Simulation summary

formula	method	electronic density of states near the Fermi level (within about 0.2 eV) [states/eV per atom]	Hill-averaged shear modulus G_H [GPa]	VRH Young's modulus [GPa]	stiffness matrix element C11 [GPa]	stiffness matrix element C12 [GPa]	stiffness matrix element C13 [GPa]	observed
hcp palladium	r2SCAN	2.256	31.42	89.18	239.9	193.1	130.5	Pd (Fm-3m): Young's modulus 117 GPa (99.5% purity); Pd (fcc, Fm-3m): shear modulus 43.6 GPa